First-principles data

[r2SCAN with HSE06 band edges] Ca₂Al₂O₅ (space group Fmmm, #69), N_O, Wyckoff 16n, x = 0.22, y = 0, z = 0.11, optimum growth conditions for this defect to form: defect formation energy with E_F halfway between the VBM and CBM = 1.65 eV
[r2SCAN with HSE06 band edges] YAG (Y3Al5O12) (space group Ia-3d), Hf on Y's site, in the growth that favours it most (remark: further charges may be stable): defect formation energy with E_F halfway between the VBM and CBM = -1.13 eV
[r2SCAN with HSE06 band edges] RbTiO(PO4) (space group Pna21), F on O's site, site 4a at 0.22 0.55 0.68, in the growth that favours it most: defect formation energy with E_F halfway between the VBM and CBM = -1.46 eV
[r2SCAN+rVV10 with HSE06 band edges] Zr3Sn2Se8 (space group C2/m), V on Zr's site, site 4h at 0 0.26 0.5, in the growth that favours it most (remark: further charges may be stable): defect formation energy with E_F halfway between the VBM and CBM = 0.34 eV
[r2SCAN with HSE06 band edges] AgBiS₂ (space group R3̄m, #166), Sr_Ag, at the chemical potential limit most favorable to the defect (remark: further charges may be stable): defect formation energy with E_F halfway between the VBM and CBM = 0.45 eV
[r2SCAN+rVV10 with HSE06 band edges] PrErH2Cl4 (space group P-6m2), Cl vacancy, site 2h at 1/3 2/3 0.37, in equilibrium with the phases into which the crystal would decompose (remark: further charges may be stable): defect formation energy with E_F halfway between the VBM and CBM = 0.50 eV
[r2SCAN with HSE06 band edges] Ga₄As₃P (space group P4̄3m, #215), O_As, at the chemical potential limit most favorable to the defect: defect formation energy with E_F halfway between the VBM and CBM = 2.42 eV
[r2SCAN with HSE06 band edges] sinoite (Si₂ON₂), Tiᵢ, at the chemical potential limit most favorable to the defect: defect formation energy with E_F halfway between the VBM and CBM = 4.08 eV
[r2SCAN with HSE06 band edges] BeZnGe₂As₄ (space group I4̄, #82), Va_As, at the chemical potential limit most favorable to the defect (remark: further charges may be stable): defect formation energy with E_F halfway between the VBM and CBM = 1.77 eV
[r2SCAN with HSE06 band edges] Ca₃Zn₃Te₂O₁₂ garnet, Va_O, at the chemical potential limit most favorable to the defect (remark: further charges may be stable): defect formation energy with E_F halfway between the VBM and CBM = 1.46 eV
[r2SCAN+rVV10 with HSE06 band edges] MgCdTe2 (space group Pmc21), Mg on Cd's site, in the growth that favours it most: defect formation energy with E_F halfway between the VBM and CBM = -0.02 eV
[r2SCAN with HSE06 band edges] CdGa₄As₄S (space group R3m, #160), Li_Cd, at the chemical potential limit most favorable to the defect: defect formation energy with E_F halfway between the VBM and CBM = 0.17 eV